DFT results

Q: What does DFT (r2SCAN) give for a dilute O solute in NiWN2 (P63/mmc)?
A: The heat of solution of O on N's site is -1.49 eV, the heat of solution of O on N's site at saturation is 1.15 eV and the change of volume by one atom of O on N's site is 1.0 Å³.

Q: What does DFT (r2SCAN) give for a dilute O impurity in rhombohedral Mg6Hf13N19 (R-3)?
A: The heat of solution of O on N's site is -6.07 eV, the heat of solution of O on N's site at saturation is -0.13 eV and the change of volume by one atom of O on N's site is -3.0 Å³.

Task: estimate the DFT (r2SCAN) result for a dilute O impurity in rhombohedral CeThN2 (R-3m).
Answer: heat of solution of O on N's site -6.41 eV, heat of solution of O on N's site at saturation -0.03 eV and change of volume by one atom of O on N's site -1.2 Å³

Q: What does DFT (r2SCAN) give for a dilute O impurity in orthorhombic ScHf2N (C222_1)?
A: The heat of solution of O on N's site is -6.50 eV, the heat of solution of O on N's site at saturation is 0.51 eV and the change of volume by one atom of O on N's site is -1.1 Å³.

Task: estimate the DFT (r2SCAN) result for a dilute O impurity in triclinic Sc6Hf2N7 (P-1).
Answer: heat of solution of O on N's site -6.33 eV, heat of solution of O on N's site at saturation 0.68 eV and change of volume by one atom of O on N's site -0.6 Å³

Task: estimate the DFT (r2SCAN) result for a dilute O impurity in rhombohedral YHfN2 (R-3m).
Answer: heat of solution of O on N's site -5.51 eV, heat of solution of O on N's site at saturation 0.86 eV and change of volume by one atom of O on N's site -0.2 Å³

Q: What does DFT (r2SCAN) give for a dilute O solute in HfTa3N6 (P21/m)?
A: The heat of solution of O on N's site is -3.53 eV, the heat of solution of O on N's site at saturation is 0.91 eV and the change of volume by one atom of O on N's site is -0.2 Å³.

Task: estimate the DFT (r2SCAN) result for a dilute O impurity in trigonal Y4HfN5 (P-3m1).
Answer: heat of solution of O on N's site -7.19 eV, heat of solution of O on N's site at saturation -0.60 eV and change of volume by one atom of O on N's site -2.1 Å³